DFT results

PBEsol predicts that MgSc2GeN4 [No. 121] (-1.5% [100] uniaxial strain) has a mean atomic volume of 13 Å^3/atom.

r2SCAN predicts that Au6Cu5 [Immm] has a computed band gap Eg of 0.0 eV.